Computed values

When the O + Xe system (two neutral atoms in free space) (lowest electronic state found, relative to the separate atoms) is calculated with scalar-relativistic Hartree-Fock (remark: not checked against measurements), the interaction energy (0.2 Å apart) is 7917.2 eV, the interaction energy (0.25 Å apart) is 4883.9 eV, the interaction energy (0.3 Å apart) is 3227.0 eV, the interaction energy (0.35 Å apart) is 2252.6 eV, the interaction energy (0.4 Å apart) is 1622.4 eV and the interaction energy (0.45 Å apart) is 1182.8 eV.
We ran rev-vdW-DF2 on the CCHCHCHCHO + O → CCHCHCHCO + OH reaction with all species adsorbed on Ni(111) (remark: not checked against measurements) and found that its reaction energy (each species adsorbed separately) is -0.08 eV.
We ran DFT (r2SCAN) on L21 ScNi2In (remark: not checked against measurements) and found that its share of the projected density of states at the Fermi level (Sc s orbitals) is 1 %, its share of the projected density of states at the Fermi level (Sc d orbitals) is 21 %, its share of the projected density of states at the Fermi level (Ni s orbitals) is 4 %, its share of the projected density of states at the Fermi level (Ni p orbitals) is 3 %, its share of the projected density of states at the Fermi level (Ni d orbitals) is 50 % and its share of the projected density of states at the Fermi level (In s orbitals) is 2 %.
When gaseous MoCl2(NMe2)⁻ (anion of: dichloro(dimethylamido)molybdenum) is calculated with ωB97M-V//ωB97X-D3(BJ), the ground-state spin multiplicity is 5.
When the B–vacancy complex in Al [Fm-3m] (B next to 5 Al, including the vacancy's formation, B taken from B2H6 with release of H2) is calculated with DFT (r2SCAN) (remark: not checked against measurements), the solution energy (without zero-point energy) is 2.25 eV and the solution energy (with zero-point energy) is 1.90 eV.
We ran DFT (LDA) on wurtzite Al0.67Sc0.33N alloyed with Be at 4.17% of the metal sites and O at 4.17% of the non-metal sites (stress-free, one quasi-random Al30Sc16Be2N46O2 cell, single domain) (remark: the same calculation in r2SCAN+rVV10 missed its lab check) and found that its piezoelectric constant d33 is 34.2 pm/V, its piezoelectric constant d31 is -11.7 pm/V, its piezoelectric constant d15 is -2.2 pm/V and its piezoelectric constant d33,f of a clamped film (along c) is 17.16 pm/V.
We ran r²SCAN with HSE06 band edges on an interstitial tungsten atom (W_i) in ZrSiO4 [I4_1/amd] (remark: a lower state may be missing; spin-orbit coupling matters here, and is left out; less sure for a partly filled d or f shell; a charge may not be stable; the host's gap may be too narrow) and found that its transition level above valence band (0/-1) is 5.24 eV, its transition level below conduction band (0/-1) is 1.20 eV, its transition level above valence band (-1/-2) is 5.28 eV and its transition level below conduction band (-1/-2) is 1.17 eV.
When oxygen vacancy occupied by one hydrogen atom in low-density amorphous InGaZnO4 (ρ = 5.24 g/cm³) (mean over 3 sites with 2 In + 2 Zn around the site) is calculated with hybrid DFT (HSE06) (remark: a learned potential made the glass; not checked against measurements; the RPA puts such levels lower in energy; some of its traps are shallow in r2SCAN, and may ionise in a larger cell), the transition level below conduction band (+1/-1) is -0.18 eV and the transition level below conduction band (+1/-1, after any downhill hop at each charge) is -0.33 eV.
When carbon substituting for oxygen (C_O) in HfO2 [Pca2_1] (in its lowest form at each charge) is calculated with hybrid DFT (HSE06) (remark: the supercell may bias an open shell's anisotropy; a charge isn't stable at this strain; not checked against measurements), the change in formation energy at a hydrostatic volume change of +1.5% (charge -1, Fermi level at the valence band top) is -103 meV and the change in formation energy at +2% biaxial strain in the (001) plane (charge -1, Fermi level at the valence band top) is -316 meV.
When gaseous SO(OH) (name: hydroxooxosulfur) is calculated with ωB97X-D3(BJ), the shortest S-O distance (center to ligand) is 1.467 Å, the longest S-O distance (center to ligand) is 1.629 Å and the O-S-O angle is 108 degrees.
We ran DFT (r2SCAN) on a Ga atom (bonded to 4 O at 1.80 to 1.88 Å) in amorphous multicomponent oxide with In, Ga and Zn cations in a mole ratio of 1:2:1 (defect-free, quenched sample 1) (remark: such values missed their lab check; a learned potential made the glass) and found that its quadrupole coupling C_Q of ⁷¹Ga is 18.6 MHz and its field-gradient asymmetry η is 0.47.
We ran PBE0-D3(BJ) on r²SCAN+rVV10 geometries on one HCl molecule in hydrogenated amorphous silicon carbonitride (SiCN:H) with 39% H (modelled as Si36N22C28H54) (remark: not checked against measurements; the glass is a bond-switching model; for the intact gas, which may also react with the glass) and found that its solution energy at the lowest site (from the free gas, negative if bound, median over 5 cells) is -0.47 eV.
When the reaction O-H* + O-MoCl4* → (O)2MoCl3* + HCl (later ligand exchange; following O-H* + MoCl5 → O-MoCl4* + HCl; the grafted Mo is bonded to one O and one OH of the surface) on amorphous SiO2 with 4.1 OH/nm² (1.45 nm² cell) is calculated with transition-state theory on HSE06-D3(BJ)//r²SCAN+rVV10 with a CCSD(T) cluster correction (remark: r2SCAN+rVV10 missed its lab check on barriers; a higher saddle may lie on the way; one patch of a glass that a learned potential made; the products lie above the transition state), the log10 of the rate constant of crossing the barrier in s⁻¹ (100 °C) is 4.5, the log10 of the rate constant of crossing the barrier in s⁻¹ (200 °C) is 6.1, the log10 of the rate constant of crossing the barrier in s⁻¹ (300 °C) is 7.1 and the log10 of the rate constant of crossing the barrier in s⁻¹ (400 °C) is 7.8.
We ran DFT (r2SCAN) on cleavage through a sheet of As on N sites in the (10-10) plane of AlN [P63mc] (wurtzite structure, 1.62 As per nm² or 1 per 4 primitive cells of the plane, neutral cell, cut between atomic planes 1.79 Å apart, with Al and N outermost on both sides) (remark: not checked against measurements; may depend on the slab's thickness) and found that its change in the relaxed work of separation per As atom (its segregation energy from the crystal to the new surface, negative if it embrittles) is -3.90 eV, its relative change in the relaxed work of separation (from the pure crystal's) is -20.9 % and its relaxed work of separation (both faces together) is 3.83 J/m².
We ran B2GP-PLYP-D3(BJ)//ωB97X-D3(BJ) on the reaction Mo(PF3)2(g) + e⁻ → Mo(PF3)⁺(g) + PF3⁻(g) + e⁻ (remark: not checked against measurements; a ground state's spin is unsure) and found that its thermochemical threshold energy at 0 K is 8.33 eV.
We ran HSE06 on r²SCAN geometries on an extra Na atom in amorphous Y2Si2O7 (charge +1, Fermi level at mid-gap, mean over cells' lowest sites) (remark: not checked against measurements; a learned potential made the glass; the glass settled further in some cells) and found that its solution energy (against a free Na atom) is -3.10 eV.